Simulation summary

Sc(C₁₇H₂₉)(C₈H₈) in the solid state, molecular solid in P21/c, primitive cell of 4 formula units, assumed to pack like the corresponding yttrium compound by rev-vdW-DF2 → average length of the Sc–C bonds 2.439 Å, closest approach of hydrogen atoms in different molecules 2.04 Å, closest approach of carbon atoms in different molecules 3.35 Å, nearest C–H distance between neighboring molecules 2.79 Å